DFT results

1. SnHfSe4, atomically thin sheet, in-plane strain: +0.5%, biaxial: GGA-PBEsol work function φ 5.83 eV
2. MoReO6, atomically thin sheet: MS2 (remark: doubtful) work function φ 6.66 eV